* HfSiO4 (space group I41/amd), Si on Hf's site, charge +2, spin 1, about C1 symmetry, nucleus: O with 1 Si at 1.57 Å and 1 Hf at 2.06 Å, 2.85 Å from the atom with the most spin: HSE06 hybrid DFT (remark: a lower, rearranged state exists) ¹⁷O Fermi contact term -7.06 MHz, oxygen-17 anisotropic hyperfine constant b, defined by A∥ = a + 2b -7.00 MHz, quadrupolar coupling constant χ of oxygen-17 -3.13 MHz, nuclear quadrupole coupling asymmetry η 0.72, Voronoi spin population of the atom 0.091 electrons, s-projected spin magnetization within the atom's PAW sphere 0.002 electrons